Computed values

tetragonal Pb3SnSe2Te2 in P4/mmm, #123, uniaxial strain ∥ [110]: -1.5% | BLYP | calculated lowest direct band-gap energy E_dir 0.168 eV
orthorhombic Ti4MoSi3 in Cmmm, #65, P = 2 GPa | r²SCAN | mean atomic volume 14.6 A^3/atom
cubic NbRuCu4 in F-43m, #216 | r²SCAN | mean atomic volume 12.6 A^3/atom
monoclinic BaSrLaTaO6 in Cm, #8 | LDA | calculated lowest direct band-gap energy E_dir 3.812 eV
rhombohedral Ti2GaC in R3m, #160, uniaxial strain ∥ [1-100]: +2% | HSE06 | mean atomic volume 13.7 A^3/atom
Pt4Al in I4/m | AM05 | near-Fermi-level density of states (DOS, window half-width ≈ 0.2 eV) 1.062 states/eV per atom
orthorhombic BAlN2 in Pca21, #29, +3% equibiaxial strain in (001) | TPSS | effective mass of electrons 0.66 m0
V3WSi2C6 in P3m1, on the lattice of Nb3WSi2C6 | r2SCAN+rVV10 | calculated E_gap 0.00 eV
trigonal LaAuCdAs2 in P3m1, #156 | PBEsol | min. optical phonon freq. at Γ (imag. as negative) 44.99 1/cm
Rh4Cu6NiRu in P-1 | PET-OMat-S (machine-learned potential) | heat of formation 0.08 eV/atom
Sn3Ge2Si7 in P3m1, -2% biaxial strain in the (11-20) plane | HISS+SOC | calculated lowest direct band-gap energy E_dir 0.816 eV
TaCo2Al3 in P4/mmm | SevenNet-0 (machine-learned potential) | min. optical phonon freq. at Γ (imag. as negative) 83.72 1/cm
orthorhombic RbMg3CdP3 in Pmm2, #25 | WC (remark: doubtful) | reciprocal of the direction-averaged inverse hole effective mass 0.867 m0
hexagonal carbon diselenide in P63/mmc, #194 | SOGGA11 | calculated E_gap 0.00 eV
orthorhombic lithium nitride in Cmcm, #63 | HSE06 | calculated E_gap 2.31 eV; vs experiment: Li3N (P6/mmm): band gap = 2.2 eV (300 K)
orthorhombic Sr4AuCu3 in Pmm2, #25 | PET-OMat-S (machine-learned potential) | min. optical phonon freq. at Γ (imag. as negative) 41.98 1/cm
rhombohedral AgBC4PN3 in R3m, #160, ε = +2.4% along [11-20], all other strain components zero | PET-OMat-S (machine-learned potential) | strain energy 1.334 meV/atom | uniaxial stress σ (positive in tension) 0.963 GPa
IrCu12Ga3 in P4/mmm | PBEsol | heat of formation -0.06 eV/atom
trigonal YAlSi2 in P-3m1, #164 | PBEsol | calculated E_gap 0.00 eV
monoclinic C2Cl3N in P21/c, #14, P = 1.5 GPa | HSE06+D3(BJ) | calculated E_gap 5.77 eV
tetragonal TaCo3Al2 in P4/mmm, #123 | MACE-MPA-0 (machine-learned potential) | Hill-averaged shear modulus GH 88.39 GPa | Young's modulus E in the Hill approximation 230.6 GPa | elastic constant C11 297.7 GPa | elastic constant C12 128.1 GPa | elastic constant C13 154.2 GPa | elastic constant C33 298.8 GPa
tetragonal Np2Te5 in P42/nmc, #137, uniaxial strain ∥ [110]: +0.5% | r²SCAN | near-Fermi-level density of states (DOS, window half-width ≈ 0.4 eV) 0.879 states/eV per atom | spin polarization near EF 52.41 % | largest atomic spin magnetic moment 3.655 Bohr magnetons | strain energy 0.076 meV/atom | uniaxial stress σ (positive in tension) 0.144 GPa
orthorhombic Al4Co in Cmmm, #65 | PBEsol | crystal density 3.787 g/cm^3 | average nearest-neighbor distance ⟨dNN⟩ 2.465 Å | lattice parameter along the a axis 4.369 Å | b 11.12 Å | c-axis length 3.011 Å | mean distance between the aluminum site and the 8 closest atoms 2.669 Å
Mo3Cr2 in P4/mmm | SCAN | near-Fermi-level density of states (DOS, window half-width ≈ 0.2 eV) 0.517 states/eV per atom